Computed values

OH-terminated amorphous HfO2 (6.7 OH nm⁻²), reaction C6H15Si* + H2O → C6H16OSi + H* at a full inhibitor layer of butyl(dimethylamino)dimethylsilane (bound by SiMe2(nBu)(NMe2) + H* → SiC6H15* + C2H7N; 2.5 per nm²), 1.19 nm² cell; r²SCAN+rVV10 (remark: one patch of a glass that a learned potential made; other bonds change too); H-O distance of the bond formed in the reaction, in the product geometry 0.97 Å
clean W(110), reaction [C4H9S]* + HfCp2Cl2 → Cl* + [C4H9S]Hf(C5H5)2Cl (HfCp2Cl2 = dichlorobis(cyclopentadienyl)hafnium) at a full inhibitor layer of butanethiol (bound by BuSH → C4H9S* + ½ H2; 6.1 per nm²), 1.48 nm² cell; rev-vdW-DF2//r²SCAN+rVV10 (remark: not checked against measurements; an inhibitor lifts off the surface, over an unknown barrier; from a constrained structure, not a true saddle); transition-state energy relative to the separated reactants 5.96 eV; activation barrier from the adsorbed state 6.30 eV
NH2/NH-terminated amorphous Si3N4 (4.3 NH2/nm², 4.3 NH/nm²), reaction C2H5S2* + H* → ethanedithiol at a full inhibitor layer of 1,2-ethanedithiol (bound by ethanedithiol + NH2* → C2H5S2* + NH3; 3.4 per nm²), 1.16 nm² cell; HSE06-D3(BJ)//r²SCAN+rVV10 (remark: r2SCAN+rVV10 missed its lab check on layers' densities and losses; its edge-sharing tetrahedra may be unusually reactive; one patch of a glass that a learned potential made; the adsorbed product is no minimum; the reference surface relaxed to a lower form; the slab has a lower form); ΔEr (products adsorbed on the surface) 3.08 eV; ΔE_des (gaseous product) 0.67 eV
OH-terminated amorphous SiO2 (4.1 OH nm⁻²), reaction O-H* + Ru(EtCp)2 → O-Ru(EtCp)* + EtCpH (Ru(EtCp)2 = bis(ethylcyclopentadienyl)ruthenium) at a full inhibitor layer of pivalic acid (bound by tBuCOOH + OH* → C5H9O2* + H2O; 2.8 per nm²), less one molecule per cell,, 1.45 nm² cell, gas at 10 Pa; transition-state theory on HSE06-D3(BJ)//r²SCAN+rVV10 (remark: not checked against measurements; one patch of a glass that a learned potential made; the separated products may be too high; the slab has a lower form; with estimated vibrations); log10 of the rate coefficient for desorption of the gaseous product in s⁻¹ at 250 °C 9.8